First-principles data

Calculations on Ir incorporated on the Sr sublattice (IrSr) in cubic STO (Pm-3m, cubic) (each chemical potential set to the energy per atom of the pure element) with rev-vdW-DF2 with HSE06 band edges (remark: not checked against measurements) yield a formation energy with Fermi level in mid gap of 8.12 eV and a most stable charge with Fermi level in mid gap of 1 e. With hybrid DFT (HSE06), we obtain for W at an interstitial site (W_i) in ordered Mg0.75Cd0.25Te (P-43m, cubic) (ordered structure, atoms exchanged with the bulk elements) (remark: a lower state may be missing; a hybrid suits this metal reservoir poorly; not checked against measurements) a formation energy with Fermi level in mid gap of 5.45 eV, a most stable charge with Fermi level in mid gap of 2 e, a formation energy with Fermi level at valence band top (charge +3) of 1.93 eV, a formation energy with Fermi level at valence band top (charge +2) of 2.69 eV, a formation energy with Fermi level at valence band top (charge +1) of 4.18 eV and a formation energy with Fermi level at valence band top (charge 0) of 5.89 eV. With rev-vdW-DF2 with HSE06 band edges, we obtain for Se on O's site in HfZrO4 (P-1) (an ordered alloy, on the 2i site with 1 Hf + 2 Zr + 1 O neighbours at a mean 2.20 Å, with the pure elements as reservoirs) (remark: not checked against measurements) a formation energy with Fermi level in mid gap of 6.38 eV and a most stable charge with Fermi level in mid gap of 0.00 e. Calculations on Si on As's site in Al4Sb3As (P-43m) (an ordered alloy, with the pure elements as reservoirs) with hybrid DFT (HSE06) (remark: not checked against measurements) yield a formation energy with Fermi level in mid gap of 1.55 eV, a most stable charge with Fermi level in mid gap of -1 e and a formation energy with Fermi level at valence band top (charge -1) of 2.26 eV. Calculations on Pd incorporated on the Y sublattice (PdY) in YAl3N4 (Cm, monoclinic) (ordered structure, atoms exchanged with the bulk elements) with r²SCAN with HSE06 band edges (remark: not checked against measurements) yield a formation energy with Fermi level in mid gap of 5.50 eV and a most stable charge with Fermi level in mid gap of 0.00 e. With r²SCAN with HSE06 band edges, we obtain for Li on Ga's site in GaAl3P4 (P-43m) (an ordered alloy, with the pure elements as reservoirs) (remark: not checked against measurements) a formation energy with Fermi level in mid gap of 1.65 eV and a most stable charge with Fermi level in mid gap of -2 e. With hybrid DFT (HSE06), we obtain for K incorporated on the Al sublattice (KAl) in ordered AlSb0.125As0.875 (F-43m, cubic) (site 16e of an ordered alloy, 4 As neighbours, ⟨d⟩ = 2.48 Å, all Δμ = 0 (elemental references)) (remark: not checked against measurements) a formation energy with Fermi level in mid gap of 3.38 eV, a most stable charge with Fermi level in mid gap of -1 e, a formation energy with Fermi level at valence band top (charge 0) of 3.64 eV, a formation energy with Fermi level at valence band top (charge -1) of 4.21 eV and a formation energy with Fermi level at valence band top (charge -2) of 5.39 eV. With hybrid DFT (HSE06), we obtain for Ru incorporated on the In sublattice (RuIn) in ordered In0.5Al0.5P (P-4m2, tetragonal) (each chemical potential set to the energy per atom of the pure element) (remark: a hybrid suits this metal reservoir poorly; not checked against measurements) a formation energy with Fermi level in mid gap of 1.64 eV, a most stable charge with Fermi level in mid gap of 0.00 e, a formation energy with Fermi level at valence band top (charge +1) of 0.83 eV, a formation energy with Fermi level at valence band top (charge 0) of 1.64 eV, a formation energy with Fermi level at valence band top (charge -1) of 3.07 eV and a formation energy with Fermi level at valence band top (charge -2) of 5.11 eV. With r²SCAN with HSE06 band edges, we obtain for Be on Zn's site in Zn4SeS3 (P-43m) (an ordered alloy, with the pure elements as reservoirs) (remark: not checked against measurements) a formation energy with Fermi level in mid gap of -0.20 eV and a most stable charge with Fermi level in mid gap of 0.00 e. Calculations on Ir incorporated on the In sublattice (IrIn) in indium(III) antimonide (InSb) (each chemical potential set to the energy per atom of the pure element) with hybrid DFT (HSE06) (remark: an unsure finite-size correction; a hybrid suits this metal reservoir poorly; not checked against measurements) yield a formation energy with Fermi level in mid gap of 1.91 eV, a most stable charge with Fermi level in mid gap of 0.00 e, a formation energy with Fermi level at valence band top (charge +1) of 1.79 eV and a formation energy with Fermi level at valence band top (charge 0) of 1.91 eV. With rev-vdW-DF2 with HSE06 band edges, we obtain for Na incorporated on the Ti sublattice (NaTi) in rhombohedral BTO (R3m, rhombohedral) (each chemical potential set to the energy per atom of the pure element) (remark: not checked against measurements) a formation energy with Fermi level in mid gap of 6.67 eV and a most stable charge with Fermi level in mid gap of -3 e. Calculations on Pd on Si's site in HfSiO4 (I41/amd) (with the pure elements as reservoirs) with rev-vdW-DF2 with HSE06 band edges (remark: not converged with the cell's size; not checked against measurements) yield a formation energy with Fermi level in mid gap of 10.03 eV and a most stable charge with Fermi level in mid gap of -1 e.